First-principles data

compound	functional	remark	result
P63/mmc BN(0001) on F-43m DyNiSb(110)	r2SCAN+rVV10	-	ideal work of separation (W_sep) 0.406 J m⁻²; minimum distance across the interface d_min 3.08 Å; interface dipole Δ -0.804 eV
Ag (110) [Fm-3m]/CuInTe2 (110) [I-42d] stack, fit 2	r2SCAN+rVV10	this method failed a lab check: work of separation	ideal work of separation (W_sep) 1.08 J m⁻²
NbC contact to AlSb (001)	DFT-r2SCAN	-	interface energy 1.24 J m⁻²
Cmc21 Ca3Ti2O7(100) on Fm-3m CaO(100)	r2SCAN+rVV10	-	ideal work of separation (W_sep) 0.792 J m⁻²; minimum distance across the interface d_min 2.32 Å; interface dipole Δ 0.0969 eV
TiO2 (101) [I41/amd]/TlErS2 (0001) [R-3m] stack	r2SCAN+rVV10	-	ideal work of separation (W_sep) 0.257 J m⁻²; minimum distance across the interface d_min 3.08 Å; interface dipole Δ 0.925 eV
bilayer La2GeI2 (group 166)	r2SCAN+rVV10	this method failed a lab check: normal stiffness	normal stiffness K_n 30.0 GPa/nm
Fm-3m HoAs(100) on Fm-3m MgO(100)	r2SCAN+rVV10 with HSE06 band edges	this method failed a lab check: a barrier's change between two metals on one substrate; 4f levels left out	Schottky barrier to the conduction band 2.86 eV; Schottky barrier to the valence band 3.84 eV
HfSe3 (001) [P21/m]/Si (100) [Fd-3m] junction, fit 2	r2SCAN+rVV10 with HSE06 band edges	-	valence-band edge of HfSe3 above that of Si 0.148 eV; conduction-band edge of HfSe3 above that of Si -0.141 eV